DFT results

| Crystal | Symmetry | System | Functional | Result |
|---|---|---|---|---|
| rhombohedral Ag$_4$InP$_{10}$ | R3m, rhombohedral | (0001)-oriented surface, Ag$_3$P-terminated, with 3 P beneath and, on the other side, Ag-terminated, with 3 P beneath | r2SCAN meta-GGA | surface energy γ̄ (mean of top and bottom surfaces) 0.50 J m-2; average tensile surface stress (τ$_{11}$ + τ$_{22}$)/2 -0.4 N/m |
| tetragonal RhAuIn$_4$ | P4/mmm, tetragonal | (1 0 0)-oriented surface, RhIn$_2$-terminated, with AuIn$_2$ beneath and, on the other side, AuIn$_2$-terminated, with RhIn$_2$ beneath | r2SCAN meta-GGA | surface energy γ̄ (mean of top and bottom surfaces) 0.89 J m-2; average tensile surface stress (τ$_{11}$ + τ$_{22}$)/2 0.9 N/m |
| tetragonal SrAu$_2$Si$_2$ | I4/mmm, tetragonal | (0 0 1)-oriented surface, Sr-terminated, with Si beneath and, on the other side, Si-terminated, with 2 Au beneath | r2SCAN meta-GGA | surface energy γ̄ (mean of top and bottom surfaces) 1.28 J m-2; average tensile surface stress (τ$_{11}$ + τ$_{22}$)/2 -0.4 N/m |
| hexagonal TiCrC$_2$ | P6$_3$/mmc, hexagonal | (0001)-oriented surface, C-terminated, with Cr beneath and, on the other side, Ti-terminated, with C beneath | r2SCAN meta-GGA | surface energy γ̄ (mean of top and bottom surfaces) 4.22 J m-2; average tensile surface stress (τ$_{11}$ + τ$_{22}$)/2 -4.9 N/m |
| orthorhombic LaAgIn$_2$ | Cmcm, orthorhombic | (0 0 1)-oriented surface, LaAg-terminated, with In beneath and, on the other side, In-terminated, with In beneath | r2SCAN meta-GGA | surface energy γ̄ (mean of top and bottom surfaces) 0.95 J m-2; average tensile surface stress (τ$_{11}$ + τ$_{22}$)/2 0.4 N/m |
| LaCu2In | Fm-3m | (111) surface, ending in Cu over In and, on the other side, ending in La over Cu | r2SCAN meta-GGA | surface energy γ̄ (mean of top and bottom surfaces) 1.06 J m-2; average tensile surface stress (τ$_{11}$ + τ$_{22}$)/2 3.2 N/m |
| NbBe2 | Fd-3m | (100) surface, ending in 2 Be over Nb and, on the other side, ending in Nb over 2 Be | r2SCAN meta-GGA | surface energy γ̄ (mean of top and bottom surfaces) 2.70 J m-2; average tensile surface stress (τ$_{11}$ + τ$_{22}$)/2 2.3 N/m |
| GdH2 | Fm-3m | (100) surface, ending in 2 H over Gd and, on the other side, ending in Gd over 2 H | r2SCAN meta-GGA | surface energy γ̄ (mean of top and bottom surfaces) 1.61 J m-2; average tensile surface stress (τ$_{11}$ + τ$_{22}$)/2 1.0 N/m |
| triclinic Ba$_3$P$_4$O$_{13}$ | P-1, triclinic | (0 1 0)-oriented surface, terminated by half a plane of Ba, with O beneath | r2SCAN meta-GGA | surface energy γ̄ (mean of top and bottom surfaces) 0.57 J m-2; offset of occupied surface levels above the VB edge 0.37 eV; average tensile surface stress (τ$_{11}$ + τ$_{22}$)/2 0.3 N/m |
| Ag2GaAlTe4 | I-4 | (101) surface, ending in Te over Ga and, on the other side, ending in Ag over Te, Ag, Te and Al | r2SCAN+rVV10 | surface energy γ̄ (mean of top and bottom surfaces) 0.43 J m-2; average tensile surface stress (τ$_{11}$ + τ$_{22}$)/2 0.2 N/m |
| hexagonal Zr$_2$NiAs$_2$ | P6$_3$/mmc, hexagonal | (0001)-oriented surface, terminated by half a plane of Zr, with As beneath and, on the other side, terminated by half a plane of Zr, with NiAs beneath | r2SCAN meta-GGA | surface energy γ̄ (mean of top and bottom surfaces) 2.03 J m-2; average tensile surface stress (τ$_{11}$ + τ$_{22}$)/2 -1.8 N/m |
| orthorhombic WMo$_2$Al | Ama2, orthorhombic | (1 0 0)-oriented surface, Mo-terminated, with WMoAl beneath and, on the other side, WMoAl-terminated, with Mo beneath | r2SCAN meta-GGA | surface energy γ̄ (mean of top and bottom surfaces) 3.06 J m-2; average tensile surface stress (τ$_{11}$ + τ$_{22}$)/2 2.7 N/m |